{"formula": "Si-I", "case": "defect pair of a carbon interstitial and a substitutional carbon atom, charge 0, spin 1, about D2d symmetry, nucleus: Si with 4 Si at 2.35 Å, 3.43 Å from the atom with the most spin, mean of 8 alike", "xc": "DD-PBE0 on HSE06 geometries", "remark": "the isotropic part lacks core polarization", "isotropic part of the ²⁹Si hyperfine tensor [MHz]": -16.8, "axial component b of the ²⁹Si hyperfine tensor (A∥ = a + 2b) [MHz]": -2.30}
{"formula": "ZrCp(NMe2)3 adsorbed on Mo(110), with half a layer of O in threefold hollows (2×1)", "case": "associative (non-dissociative) adsorption at 0.89 nm⁻²", "xc": "r²SCAN+rVV10", "remark": "at best metastable, as a reacted form is lower in r2SCAN+rVV10", "sum of the net atomic Bader charges over the adsorbate [e]": 0.26, "work function change upon adsorption [eV]": -1.56}
{"formula": "Cl occupying the oxygen site in underdense a-InGaZnO₄ (ρ = 4.75 g cm⁻³)", "xc": "HISS", "remark": "a learned potential made the glass; not checked against measurements; the sites that gave a value needn't be typical", "standard deviation over sites of the reaction energy for filling the O vacancy from ½Cl₂ (charge 0 when empty, +1 when filled, Fermi level at the CBM) [eV]": 0.34, "standard deviation over sites of the reaction energy for filling the O vacancy from ½Cl₂ (charge +2 when empty, +1 when filled, Fermi level at the CBM) [eV]": 0.82}
{"formula": "low quartz (SiO₂)", "case": "vanadium incorporated on the silicon sublattice, ground-state configuration in each charge state", "xc": "r²SCAN", "remark": "the supercell may bias an open shell's anisotropy; not checked against measurements", "strain derivative of the formation energy in charge state 0 under tensile biaxial strain in the (001) plane [meV/%]": -53, "rate of change of the formation energy with uniaxial-stress tensile strain along [100], q = 0, lowest value over orientations [meV/%]": -32, "strain sensitivity of the defect formation energy under [100] uniaxial tensile stress, signed maximum over orientations (q = 0) [meV/%]": -1}
{"formula": "NiSi", "sg": "Pnma", "case": "substitutional Si on the Ni sublattice paired with a single Ni vacancy", "xc": "r²SCAN", "remark": "not checked against measurements", "E_b for Ni vacancy and Si on Ni's site (isolated defects minus complex) [eV]": 0.26}
{"formula": "CH₂N* dissociation to CH₂* + N* over Si-terminated HfSi(210) (lattice constants b < c < a)", "xc": "harmonic transition-state theory on r²SCAN+rVV10//rev-vdW-DF2", "remark": "the same calculation in rev-vdW-DF2 missed its lab check on barriers", "log10 k_fwd (s⁻¹) at 200 °C": -3.6, "log10 k_fwd (s⁻¹) at 300 °C": -0.6, "log10 k_fwd (s⁻¹) at 400 °C": 1.5, "log10 k_b (s⁻¹ per site, unit coverages) at 300 °C": -6.4}
{"formula": "gas-phase reaction BH2(NHMe) → BH + MeNH2", "xc": "transition-state theory on ωB97M(2)//PBE0-D3(BJ)", "remark": "not checked against measurements; the saddle lies below the separated products; the program warned about an electronic state", "common logarithm of the unimolecular rate coefficient in the high-pressure limit (s⁻¹), 200 °C": -38.8, "common logarithm of the unimolecular rate coefficient in the high-pressure limit (s⁻¹), 300 °C": -29.0, "common logarithm of the unimolecular rate coefficient in the high-pressure limit (s⁻¹), 400 °C": -22.1}
{"formula": "AlFI2 adsorbed on Al/Rh-terminated RhAl(110)", "xc": "detailed balance with unit sticking on rev-vdW-DF2", "remark": "this method missed its lab check on binding energies; a bond is so stretched that an adsorbate may be little more than its pieces; some starts fell apart, so it may be short-lived", "log10 k_des(200 °C) in s⁻¹": -15.8, "log10 k_des(300 °C) in s⁻¹": -10.1, "log10 k_des(400 °C) in s⁻¹": -6.2}
{"formula": "bare TiN(100)", "case": "reaction SiMe3(NMe2) → SiMe3* + NMe2* (dissociative adsorption), 1.16 nm² cell", "xc": "r²SCAN+rVV10", "remark": "this method missed its lab check on barriers; a lower path may exist; its electronic state is in doubt", "E_a (relative to the adsorbed state) [eV]": 1.25, "ΔE‡_overall, largest rise from any state to a subsequent one [eV]": 1.25}
{"formula": "Ba-doped polar orthorhombic HfO₂ (Pca2₁) with Ba on 3.12% of cation sites and charge-compensating vacancies on 1.56% of O sites", "case": "film orientation (001), biaxial strain -3%, one Hf₃₁BaO₆₃ SQS, switching path: uniform, via tetragonal", "xc": "PBEsol", "remark": "the same calculation in r2SCAN+rVV10 missed its lab check; real films switch at far lower fields", "intrinsic E_c from the steepest slope of the path (forward) [MV/cm]": 18.5, "intrinsic E_c from the steepest slope of the path (backward) [MV/cm]": 10.4}
{"formula": "rutile GeO₂", "case": "vacancy on the germanium sublattice, charge -2, spin 1, about Ci symmetry, nucleus: Ge with 6 O at 1.85 to 1.90 Å, 1.9 Å from the atom with the most spin, mean of 2 alike", "xc": "PBEsol on HSE06 geometries", "remark": "the isotropic part lacks core polarization", "a_iso(⁷³Ge) [MHz]": 5.60, "anisotropic ⁷³Ge hyperfine coupling constant b (A∥ = a + 2b) [MHz]": -0.08}
{"formula": "Al-doped rutile TiO₂ with 1 Al replacing Ti and 1 interstitial H per 16 formula units", "case": "most stable of the configurations considered, sp. gr. P1, a ≤ b (ideal rutile axes), single domain at 0 K, cell fixed at its stress-free shape and volume", "xc": "LDA", "remark": "the same calculation in r2SCAN+rVV10 missed its lab check; the rutile cell can't hold a distortion that may lower it; undoped rutile TiO2 comes out much too soft", "relative permittivity ε_r in the c direction from the D–E chord between ±1 MV/cm": 175, "dielectric polarization induced by a c-axis bias of 1 MV/cm of the stiffer polarity [μC/cm²]": 15.13, "volumetric energy density stored at a c-axis bias of 1 MV/cm of the stiffer polarity [J/cm³]": 7.09, "dielectric polarization induced by a c-axis bias of 1 MV/cm of the softer polarity [μC/cm²]": 15.61, "capacitive energy density at a c-axis field of 1 MV/cm (dielectrically softer polarity) [J/cm³]": 7.38}
{"formula": "LaCu₂Si₂", "sg": "I4/mmm", "case": "r²SCAN geometry", "xc": "PBEsol", "⟨v_F⟩ [×10⁵ m/s]": 7.48}
{"formula": "the aqueous equilibrium [Ti(H2O)7]⁴⁺ ⇌ [Ti(OH)(H2O)5]³⁺ + H2O + H⁺", "xc": "ωB97M-V/C-PCM//B3LYP-D4 with no outer waters and a literature proton hydration energy", "remark": "the same calculation in ωB97M-V/SMD missed its lab check", "pKa (25 °C)": -37.3}
{"formula": "gas-phase reaction SiBr3CH3 → SiBr2CH3 + Br", "xc": "a collision-limit estimate on PBE0-D3(BJ) with Lindemann falloff", "remark": "not checked against measurements", "log10 of an upper bound on the rate constant in s⁻¹ at 300 °C, in 100 Pa of N₂": -16.6}
{"formula": "solid Au(C11H20N2)(Me) (C11H20N2 has SMILES CC(C)(C)n1[c-][n+](C(C)(C)C)cc1)", "case": "P21/c phase, molecular solid, 8 formula units in each primitive cell", "xc": "r²SCAN-D4//rev-vdW-DF2", "remark": "the same calculation in rev-vdW-DF2 missed its lab check on differences between like compounds", "electronic sublimation energy (no vibrational corrections) [kJ mol⁻¹]": 110.4, "heat of sublimation at 298 K (approximated as static energy − 2RT) [kJ mol⁻¹]": 105.4, "static sublimation energy (D4 dispersion term only) [kJ mol⁻¹]": 64.8}